Computed values

r2SCAN+rVV10 gives AgAlS2(101) on a ZnSiAs2(101) substrate an interface dipole potential step of 0.38 eV.

r2SCAN+rVV10 gives Ge(100) on a KLaS2(10-14) substrate an interface dipole barrier of 1.59 eV.